Compound; Symmetry; Case; Functional; Remark; Result
YScAlN3; C2/m; at 1.5 GPa; SCAN; -; hole effective mass m_h* harmonically averaged over directions 0.423 mₑ
monoclinic zirconium(IV) oxide; P2_1/c; under uniaxial strain of -1% in the [001] direction; PBE; doubtful; hole effective mass m_h* harmonically averaged over directions 2.696 mₑ
InGaAlP3 (indium gallium aluminum phosphide); P3m1; -; GLLB-SC; -; hole effective mass m_h* harmonically averaged over directions 0.291 mₑ
Li4AgBr5 (lithium silver bromide); I4/mmm; -; PBE; -; hole effective mass m_h* harmonically averaged over directions 0.522 mₑ
bixbyite In2O3; Ia-3; -; PBEsol; doubtful: two programs disagree under PBEsol; hole effective mass m_h* harmonically averaged over directions 6.832 mₑ
CaCo2O4 (calcium cobalt oxide); Pmmn; -; r2SCAN; doubtful; hole effective mass m_h* harmonically averaged over directions 3.982 mₑ
K2TaNbO6 (potassium tantalum niobium oxide); R3m; (0001)-plane biaxial strain: +2.25%; r2SCAN; doubtful; hole effective mass m_h* harmonically averaged over directions 1.661 mₑ
HgZn7SeTe7; Pm; -; PBEsol; -; hole effective mass m_h* harmonically averaged over directions 0.183 mₑ
BaCu2O2; I41/amd; -; r2SCAN; -; hole effective mass m_h* harmonically averaged over directions 0.953 mₑ
Ba3CaMg2B3O9F3; R3; -; PBE+D3; -; hole effective mass m_h* harmonically averaged over directions 4.727 mₑ
Ta2S5 (tantalum sulfide); Pmmn; -; RPBE; -; hole effective mass m_h* harmonically averaged over directions 1.114 mₑ
SnSi2C3; P3m1; -; optB88-vdW; -; hole effective mass m_h* harmonically averaged over directions 0.502 mₑ
Si5GeN8; Cc; under biaxial strain of +2% in the (001) plane, other dimensions fixed; PBEsol; doubtful; hole effective mass m_h* harmonically averaged over directions 1.348 mₑ
tetragonal lead(II) titanate; P4mm; under uniaxial strain of +1.5% in the [110] direction; GLLB-SC; -; hole effective mass m_h* harmonically averaged over directions 0.694 mₑ
Cs2Tl2I3Cl3; R3m; (0001)-plane biaxial strain: -1%; PBEsol; -; "hole effective mass m_h* harmonically averaged over directions 0.648 mₑ; elastic strain energy 0.666 meV/atom; direction-averaged in-plane stress σ_ip (positive for tension) -0.226 GPa"
zinc silicon nitride; R3m; -; r²SCAN+D3(BJ); -; hole effective mass m_h* harmonically averaged over directions 0.666 mₑ
GeSi2O6; C2; +1.6% uniaxial strain along [100]; PBEsol; doubtful; hole effective mass m_h* harmonically averaged over directions 3.155 mₑ
Cd2Zn3Se4Te; Imm2; -; LDA; doubtful: the gap is so narrow that the bands may be inverted; hole effective mass m_h* harmonically averaged over directions 0.087 mₑ
Pb2ZrSnO6 (lead zirconium tin oxide); Pmm2; -; PBE; -; hole effective mass m_h* harmonically averaged over directions 0.688 mₑ
Mg3HgSeSTe2; P3m1; -; WC; -; hole effective mass m_h* harmonically averaged over directions 0.196 mₑ
Ca2AgInO4 (calcium silver indium oxide); P4/mmm; -; PW91; doubtful; hole effective mass m_h* harmonically averaged over directions 0.628 mₑ
marcasite-type RuAs2; Pnnm; -0.75% uniaxial strain along [010]; PBE; doubtful; hole effective mass m_h* harmonically averaged over directions 0.194 mₑ
Ag4FCl3; P4/mmm; under biaxial strain of +1% in the (110) plane, other dimensions fixed; PBE+D3(BJ); -; hole effective mass m_h* harmonically averaged over directions 0.689 mₑ
rutile tin(IV) oxide; -; uniaxial ε_[001] = +3%, ε_⊥ = 0; PBEsol; doubtful; hole effective mass m_h* harmonically averaged over directions 1.385 mₑ